Relaxed structures from a DFT study of gaseous Sc(NH2)(OEt)2; name: amidodiethoxoscandium

They can include metastable forms and fragments. An ion may have rearranged or come apart. Learned potentials proposed many of the starting structures.

The neutral form of Sc(NH2)(OEt)2 (4 C, 12 H, 1 N, 2 O and 1 Sc atoms, singlet), relaxed in ωB97X-D3(BJ):
20
pbc="F F F"
Sc -1.383 -0.425 -0.791
N -3.094 -0.847 -1.739
H -3.321 -0.613 -2.698
H -3.893 -1.332 -1.35
C 2.003 1.521 -0.977
C 1.095 1.181 -2.153
O -0.051 0.493 -1.741
H 1.47 2.155 -0.25
H 2.324 0.603 -0.459
H 2.902 2.063 -1.314
H 0.798 2.11 -2.677
H 1.649 0.567 -2.888
C 0.666 -0.702 2.506
C -0.769 -1.175 2.309
O -1.215 -0.947 1.004
H 1.005 -0.883 3.539
H 0.749 0.377 2.298
H 1.345 -1.235 1.821
H -1.436 -0.654 3.022
H -0.843 -2.255 2.539

The cation of Sc(NH2)(OEt)2 (4 C, 12 H, 1 N, 2 O and 1 Sc atoms, charge +1, doublet), relaxed in ωB97X-D3(BJ):
20
pbc="F F F"
Sc -0.556 -1.324 -0.986
N -2.592 -1.527 -2.056
H -2.824 -1.173 -2.991
H -3.455 -1.906 -1.652
C 1.889 1.604 -0.735
C 1.285 1.084 -2.026
O 0.43 -0.03 -1.784
H 1.103 1.934 -0.037
H 2.495 0.827 -0.242
H 2.544 2.464 -0.942
H 0.689 1.864 -2.527
H 2.07 0.76 -2.729
C -0.025 0.087 2.538
C -0.737 -1.213 2.214
O -0.787 -1.438 0.808
H 0.003 0.242 3.628
H -0.548 0.946 2.086
H 1.012 0.072 2.169
H -1.773 -1.203 2.591
H -0.223 -2.072 2.675

The anion of Sc(NH2)(OEt)2 (4 C, 12 H, 1 N, 2 O and 1 Sc atoms, charge -1, doublet), relaxed in ωB97X-D3(BJ):
20
pbc="F F F"
Sc -1.208 -0.991 -1.014
N -3.121 -0.598 -1.63
H -3.389 -0.167 -2.507
H -3.972 -0.858 -1.145
C 1.926 1.41 -0.897
C 1.106 1.039 -2.135
O 0.059 0.195 -1.836
H 1.287 1.914 -0.154
H 2.336 0.502 -0.426
H 2.764 2.083 -1.156
H 0.733 1.976 -2.608
H 1.784 0.57 -2.882
C 0.649 -0.551 2.427
C -0.712 -1.218 2.214
O -1.099 -1.209 0.891
H 0.945 -0.569 3.491
H 0.617 0.498 2.089
H 1.422 -1.07 1.837
H -1.466 -0.697 2.846
H -0.66 -2.26 2.598

The neutral form of Sc(OEt)2 (4 C, 10 H, 2 O and 1 Sc atoms, doublet), relaxed in ωB97X-D3(BJ):
17
pbc="F F F"
Sc -2.34 0.036 0.267
C 0.782 -2.049 -0.473
C -0.592 -2.629 -0.167
O -1.546 -1.622 0.035
H 1.129 -1.417 0.361
H 0.745 -1.426 -1.381
H 1.522 -2.85 -0.632
H -0.54 -3.267 0.735
H -0.922 -3.278 -1
C 0.939 2.024 0.25
C -0.452 2.642 0.313
O -1.454 1.663 0.324
H 1.717 2.805 0.235
H 1.114 1.378 1.125
H 1.048 1.409 -0.658
H -0.545 3.268 1.22
H -0.606 3.311 -0.554

The cation of Sc(OEt)2 (4 C, 10 H, 2 O and 1 Sc atoms, charge +1, singlet), relaxed in ωB97X-D3(BJ):
17
pbc="F F F"
Sc -2.379 0.038 0.274
C 0.788 -1.983 -0.507
C -0.567 -2.562 -0.151
O -1.536 -1.527 0.047
H 1.166 -1.334 0.299
H 0.737 -1.4 -1.44
H 1.513 -2.798 -0.656
H -0.523 -3.151 0.778
H -0.948 -3.217 -0.95
C 0.943 1.955 0.272
C -0.439 2.579 0.303
O -1.461 1.576 0.31
H 1.708 2.745 0.266
H 1.112 1.325 1.16
H 1.08 1.341 -0.631
H -0.582 3.197 1.203
H -0.612 3.217 -0.578

The anion of Sc(OEt)2 (4 C, 10 H, 2 O and 1 Sc atoms, charge -1, singlet), relaxed in ωB97X-D3(BJ):
17
pbc="F F F"
Sc -2.388 0.036 0.257
C 0.796 -2.051 -0.431
C -0.601 -2.627 -0.192
O -1.547 -1.639 0.009
H 1.114 -1.449 0.436
H 0.79 -1.391 -1.314
H 1.538 -2.853 -0.595
H -0.565 -3.309 0.684
H -0.884 -3.257 -1.062
C 0.934 2.029 0.205
C -0.461 2.639 0.347
O -1.456 1.679 0.332
H 1.716 2.81 0.215
H 1.129 1.326 1.031
H 1.011 1.467 -0.74
H -0.505 3.221 1.292
H -0.62 3.37 -0.474

The neutral form of Sc(NH2)(OEt) (2 C, 7 H, 1 N, 1 O and 1 Sc atoms, doublet), relaxed in ωB97X-D3(BJ):
12
pbc="F F F"
Sc 0.19 -2.217 0.038
N -0.989 -2.084 1.619
H -1.376 -1.246 2.033
H -1.315 -2.872 2.169
C 0.042 1.522 -0.258
C 0.834 0.649 -1.22
O 0.717 -0.708 -0.892
H 0.14 2.58 -0.521
H 0.404 1.385 0.765
H -1.017 1.255 -0.287
H 1.893 0.933 -1.2
H 0.476 0.802 -2.247

The cation of Sc(NH2)(OEt) (2 C, 7 H, 1 N, 1 O and 1 Sc atoms, charge +1, singlet), relaxed in ωB97X-D3(BJ):
12
pbc="F F F"
Sc 0.249 -2.296 -0.015
N -0.886 -2.048 1.507
H -1.204 -1.136 1.821
H -1.273 -2.741 2.14
C -0.023 1.512 -0.233
C 0.804 0.632 -1.146
O 0.66 -0.749 -0.784
H 0.098 2.558 -0.521
H 0.301 1.408 0.806
H -1.084 1.261 -0.306
H 1.867 0.872 -1.08
H 0.491 0.727 -2.188

The anion of Sc(NH2)(OEt) (2 C, 7 H, 1 N, 1 O and 1 Sc atoms, charge -1, singlet), relaxed in ωB97X-D3(BJ):
12
pbc="F F F"
Sc 0.099 -1.886 1.205
N 2.095 -1.821 0.99
H 2.732 -1.19 0.524
H 2.646 -2.559 1.422
C -0.399 1.361 -0.861
C -1.511 0.548 -0.201
O -1.017 -0.561 0.46
H 0.139 0.741 -1.583
H 0.316 1.699 -0.106
H -0.805 2.238 -1.38
H -2.06 1.194 0.503
H -2.235 0.237 -0.972
